Simulation summary

Calculations on Be3Zn4S5Se2 [R3m] ([1-100]–[0001] shear strain: +4.5%) with PET-MAD-S 1.6+D3(BJ) (machine-learned potential) yield a strain energy of 4.109 meV per atom and a stress in shear of 1.622 GPa.
Calculations on Sc5Rh4Cu [P4/mmm] ([100]–[001] shear strain: +3%) with MACE-MPA-0 (machine-learned potential) yield a strain energy of 2.363 meV per atom and a stress in shear of 1.494 GPa.
With Stillinger-Weber (force field), we obtain for Cd3ZnS2Te2 [R3m] (+1% biaxial strain in the (0001) plane) a strain energy of 1.662 meV per atom and an average in-plane stress (tensile positive) of 0.951 GPa.
Calculations on GeF4 [C2/c] ((010)-plane biaxial strain: +3%) with r2SCAN+D3(BJ) yield a strain energy of 1.756 meV per atom and an average in-plane stress (tensile positive) of 0.613 GPa.
Calculations on inverse spinel Mg2TiO4 [Imma] ((010)-plane biaxial strain: -1.5%) with MACE-MPA-0 (machine-learned potential) yield a strain energy of 4.801 meV per atom and an average in-plane stress (tensile positive) of -4.694 GPa.
With GGA-PBEsol, we obtain for Ba6SiGeO2 [I-42m] (uniaxial strain ε = +1.5% along [110]) a strain energy of 1.077 meV per atom and a uniaxial stress (tension positive) of 0.842 GPa.
With PET-MAD-S 1.6 (machine-learned potential), we obtain for Ga [R-3m] ((0001)-plane biaxial strain: -2.25%) a strain energy of 8.002 meV per atom and an average in-plane stress (tensile positive) of -2.775 GPa.
Calculations on Be5Fe [F-43m] (-3% uniaxial strain along [001]) with PET-OMat-S (machine-learned potential) yield a strain energy of 3.917 meV per atom and a uniaxial stress (tension positive) of -4.995 GPa.
Calculations on Au7Cu2In2 [Immm] (+3% biaxial strain in the (001) plane, other dimensions held) with PET-OMAD-S (machine-learned potential) yield a strain energy of 23.71 meV per atom and an average in-plane stress (tensile positive) of 6.703 GPa.
With HSE06, we obtain for Zr2InN MAX phase ((0001)-plane biaxial strain: +1.6%) (remark: doubtful) a strain energy of 6.969 meV per atom.
Calculations on Hf3CoNi2Si3 [P3m1] (+3% uniaxial strain along [0001]) with SevenNet-0 (machine-learned potential) yield a strain energy of 3.164 meV per atom and a uniaxial stress (tension positive) of 2.071 GPa.
Calculations on TlCu3Se2 [C2/m] ((001)-plane biaxial strain: +3%) with r²SCAN yield a strain energy of 6.608 meV per atom and an average in-plane stress (tensile positive) of 1.706 GPa.
Calculations on Y2NiGe3 [P6/mmm] (-1.5% biaxial strain in the (11-20) plane) with PET-OMat-S (machine-learned potential) yield a strain energy of 4.985 meV per atom and an average in-plane stress (tensile positive) of -2.747 GPa.
Calculations on BaCaNH [P63mc] (uniaxial strain ε = +2.4% along [0001]) with r²SCAN yield a strain energy of 1.995 meV per atom and a uniaxial stress (tension positive) of 1.607 GPa.
With PET-OMAD-S (machine-learned potential), we obtain for Pt4Ag3Sn [I4/mmm] (-1.2% biaxial strain in the (110) plane) a strain energy of 3.083 meV per atom and an average in-plane stress (tensile positive) of -2.524 GPa.
With Stillinger-Weber (force field), we obtain for Cd6S5Te [R3] (+0.5% uniaxial strain along [1-100]) a strain energy of 0.189 meV per atom and a uniaxial stress (tension positive) of 0.469 GPa.